Calculated properties

According to DFT-r2SCAN, an In_{Zr} center in monoclinic ZrO2 (P21/c) (net spin 1 μB at charge 0 and 0 μB at charge -1) (remark: the same atoms are lower as another defect; depends on the cell's size; such energies were too low in their lab check) has a vertical emission energy if radiative (electron capture at charge 0) of 3.77 eV. According to DD-r2SCAN, a Ru_{Ga} center in 3C-GaP (net spin 1 μB at charge 0 and 2 μB at charge -1) (remark: the spin is unsure; such values missed their lab check) has a vertical emission energy if radiative (electron capture at charge 0) of 0.76 eV, a vertical photoionization energy (electron release from charge -1) of 1.13 eV, a vertical emission energy if radiative (hole capture at charge -1) of 1.22 eV and a vertical photoionization energy (hole release from charge 0) of 1.59 eV.